With hybrid DFT (HSE06), we obtain for the (100) surface of In2GaAsSb2 (I-4m2) (11.0 Å film) a CBM depth below vacuum of 3.83 eV.

With hybrid DFT (HSE06), we obtain for a (11-20) slab of Mg2Cd3S4Te (#160) (8.3 Å film) a CBM depth below vacuum of 3.71 eV.

With TASK, we obtain for substitutional Te on the Se site (site 1 of 2) in a sheet of In2SSe2 (1 in 8) a CBM depth below vacuum of 4.04 eV.

Calculations on a two-dimensional crystal of NpO2F2 (#166) (3 layers) with MS0 yield a CBM depth below vacuum of 7.10 eV.

Calculations on the (010) surface of GaAl4PAs4 (Cm) (6.0 Å film) with DFT (r2SCAN) yield a CBM depth below vacuum of 4.95 eV.

With DFT (LDA), we obtain for the (11-20) surface of Al5PSb4 (R3m) (6.4 Å film) a CBM depth below vacuum of 4.94 eV.

Calculations on the (11-20) surface of SrNiTeO6 (P312) (5.0 Å film) with HISS yield a CBM depth below vacuum of 4.90 eV.

With DFT (r2SCAN), we obtain for a (001) slab of YAgSe2 (#113) (4.3 Å film) a CBM depth below vacuum of 3.42 eV.

With DFT (r2SCAN), we obtain for a two-dimensional crystal of SbTeCl (remark: doubtful) a CBM depth below vacuum of 3.90 eV.

With DFT (r2SCAN), we obtain for a (010) slab of ScInN2 (#26) (18.3 Å film) a CBM depth below vacuum of 3.81 eV.

With r2SCAN+D3(BJ), we obtain for a sheet of MgSb2F8 (C2/m) (1 layer) a CBM depth below vacuum of 1.17 eV.

With DFT (LDA), we obtain for the (010) surface of MgZn2S3 (Imm2) (11.6 Å film) a CBM depth below vacuum of 4.23 eV.

Calculations on a (100) slab of HCdOF (#31) (12.1 Å film) with HSE12s yield a CBM depth below vacuum of 3.45 eV.

With DFT (r2SCAN), we obtain for a (010) slab of Cu2CdIn2Se5 (#8) (8.3 Å film) a CBM depth below vacuum of 4.27 eV.

Calculations on a (010) slab of Cs2TlAs (#11) (5.0 Å film) with hybrid DFT (HSE06) yield a CBM depth below vacuum of 0.87 eV.

Calculations on a sheet of TiSn2Pt2Se10 (C2/m) (2 layers) with rev-vdW-DF2 yield a CBM depth below vacuum of 5.43 eV.

With hybrid DFT (HSE06), we obtain for a slab cut parallel to the (11-20) plane of RaO (about 12 Å thick) a CBM depth below vacuum of 0.75 eV.

With DFT (LDA), we obtain for the (010) surface of K2ZrF6 (C2/c) (11.4 Å film) a CBM depth below vacuum of 1.73 eV.

With HSEsol, we obtain for a (110) slab of fergusonite YTaO4 (#15) (4.7 Å film) a CBM depth below vacuum of 1.56 eV.

Calculations on a (010) slab of KMnF4 (#14) (3.8 Å film) with hybrid DFT (HSE06) yield a CBM depth below vacuum of 3.95 eV.

With hybrid DFT (HSE06), we obtain for a (10-10) slab of Pb6Se5Te (#164) (7.5 Å film) a CBM depth below vacuum of 3.98 eV.

Calculations on the (10-10) surface of Pb5SnS4Se2 (P-3m1) (3.6 Å film) with WC yield a CBM depth below vacuum of 3.65 eV.

Calculations on a (010) slab of Cs2Cd2OSe2 (#12) (10.8 Å film) with DFT (r2SCAN) yield a CBM depth below vacuum of 2.51 eV.

Calculations on a (001) slab of alpha-AgVO3 (7.9 Å film) with DFT-PBEsol yield a CBM depth below vacuum of 5.19 eV.